Calculated properties

crystal	space group	case	theory	remark	result	lab value
B2 Si1 V5	I4/mcm	-1% biaxial strain parallel to (001)	WC	-	DOS within ~0.4 eV of E_F 0.471 states/eV per atom	-
sigma-Ta₂Al	-	-	revTPSS	-	DOS within ~0.4 eV of E_F 0.626 states/eV per atom	-
Si8 Ta1 Ti2 V1	C222	-	LAK	-	DOS within ~0.4 eV of E_F 0.287 states/eV per atom	-
Hf2 N6 Nb3 Ti1	P3m1	ε_[112̄0] = -1.5%, uniaxial	LDA	-	DOS within ~0.4 eV of E_F 0.398 states/eV per atom; E_strained − E_unstrained 2.471 meV/atom; uniaxial normal stress (compression negative) -4.627 GPa	-
BaPbNb2O6	P4/mmm	P4/mmm order with 33% unlike pairs	r²SCAN	-	DOS within ~0.4 eV of E_F 0.287 states/eV per atom; total energy with respect to the Fm3̄m-ordered phase 2.193 meV/atom	-
Al10 Ba10 Bi1 In1	Pmm2	+2.4% biaxial strain parallel to (001)	PBEsol	-	DOS within ~0.4 eV of E_F 0.538 states/eV per atom; E_strained − E_unstrained 7.856 meV/atom; mean in-plane stress (negative in compression) 1.581 GPa	-
Ru3RhCo2Al6	Cmmm	+0.8% biaxial strain in the (001) plane	r2SCAN+rVV10	-	DOS within ~0.4 eV of E_F 0.527 states/eV per atom	-
Ni2 Ru1 Si8 Ti1	Cmmm	at 16 GPa	PBE	-	DOS within ~0.4 eV of E_F 0.279 states/eV per atom	-
312 MAX phase Ti₃C₂Ge	-	-	PBE	-	DOS within ~0.4 eV of E_F 0.307 states/eV per atom	-
Chevrel-phase LiMo₆Se₈	R3̄	-	PBE	-	DOS within ~0.4 eV of E_F 0.544 states/eV per atom	-
Mo1 Nb1 S8 Sn2	Pmm2	+0.75% biaxial strain parallel to (010)	PBE+D3(BJ)	-	DOS within ~0.4 eV of E_F 0.422 states/eV per atom; E_strained − E_unstrained 0.857 meV/atom; mean in-plane stress (negative in compression) 1.084 GPa	-
SnSi2CGe2	P3m1	-	optB88-vdW	doubtful	DOS within ~0.4 eV of E_F 0.119 states/eV per atom	-
Mo3 P1	I4̄2m	-0.5% biaxial strain parallel to (001)	PBE	-	DOS within ~0.4 eV of E_F 0.707 states/eV per atom; E_strained − E_unstrained 1.058 meV/atom; mean in-plane stress (negative in compression) -2.152 GPa	-
Co3 Ni1 Ru1 Si10	Cm	ε_[010] = +1%, uniaxial	r²SCAN	-	DOS within ~0.4 eV of E_F 0.328 states/eV per atom; E_strained − E_unstrained 0.692 meV/atom; uniaxial normal stress (compression negative) 1.708 GPa	-
Al2 C4 Nb3 Ti3	P3m1	-	r²SCAN	-	DOS within ~0.4 eV of E_F 0.342 states/eV per atom	-
Ba2 Ca2 Hg1 O8 Zn3	P4/mmm	ε_[100] = +1.6%, uniaxial	r²SCAN	-	DOS within ~0.4 eV of E_F 0.118 states/eV per atom	-
ordered Sn₀.₂₅Ge₀.₇₅	P4̄m2	ordered Pmm2 structure	PBE	-	DOS within ~0.4 eV of E_F 0.086 states/eV per atom; total energy with respect to the P4̄m2-ordered phase 0.001 meV/atom	-
Ni1 Pt1 Si2 Ta2	P2₁/m	-	PBE	-	DOS within ~0.4 eV of E_F 0.451 states/eV per atom	-
half-Heusler MnPdSb	-	antiferromagnetic order between adjacent (111) planes	SCAN	-	DOS within ~0.4 eV of E_F 0.455 states/eV per atom; highest spin magnetic moment among all atomic sites 4.239 μB	MnPdSb (half-Heusler, F-43m): ordered moment = 3.95 μB (for Mn, spin moment only, XMCD sum rules)
pyrite-type PdSe₂	-	+3% biaxial strain parallel to (010)	rev-vdW-DF2	-	DOS within ~0.4 eV of E_F 0.585 states/eV per atom; E_strained − E_unstrained 10.01 meV/atom; mean in-plane stress (negative in compression) 2.799 GPa	-
Si3 Ti1 V4	I4/mcm	+3% biaxial strain parallel to (001), zero out-of-plane strain	PBE	doubtful: the average over energy may be far from the value at the Fermi level itself, and can even change the other way	DOS within ~0.4 eV of E_F 0.878 states/eV per atom	-
Si3 Ti3 W2	P6₃/mcm	-	PBEsol	-	DOS within ~0.4 eV of E_F 0.676 states/eV per atom	-
V₄AlC₃ MAX phase	P6₃/mmc	+3% biaxial strain parallel to (0001)	PBE	-	DOS within ~0.4 eV of E_F 0.512 states/eV per atom; E_strained − E_unstrained 25.73 meV/atom; mean in-plane stress (negative in compression) 12.94 GPa	-
Nb3 O8 Ti1	Immm	-1% biaxial strain parallel to (001)	r2SCAN+rVV10	-	DOS within ~0.4 eV of E_F 0.321 states/eV per atom	-